With r²SCAN+rVV10, we obtain for a bilayer of PtSSe (S-Pt-Se from the bottom) on H-MoTe2 sliding from AbA BaC to AbA CbA stacking (site letters run upward, cations lowercase and anions uppercase, layers constrained to equal in-plane lattice constants) (remark: not checked against measurements) a lattice constant of 3.571 Å, a biaxial strain of the H-MoTe2 layer of 0.99 %, a biaxial strain of the PtSSe (S-Pt-Se from the bottom) layer of -0.98 %, a magnitude of the electrostatic potential step across a lone PtSSe layer on this lattice of 0.736 V, a shift in the vacuum electrostatic potential step, Δ(V_above − V_below) of -87.0 mV and a switchable out-of-plane polarization P_2D (half the absolute change in dipole per area) of 0.385 pC/m. Calculations on an isolated neutral Ta–Tl atom pair (lowest-energy state found, with respect to the isolated atoms) with scalar-relativistic PBE0 (remark: not checked against measurements; lacks spin-orbit coupling, which matters here) yield an interatomic potential energy U(r) at r = 1.2 Å of 137.4 eV, an interatomic potential energy U(r) at r = 1.3 Å of 90.60 eV, an interatomic potential energy U(r) at r = 1.4 Å of 60.29 eV, an interatomic potential energy U(r) at r = 1.5 Å of 40.29 eV, an interatomic potential energy U(r) at r = 1.6 Å of 26.93 eV and an interatomic potential energy U(r) at r = 1.8 Å of 11.81 eV.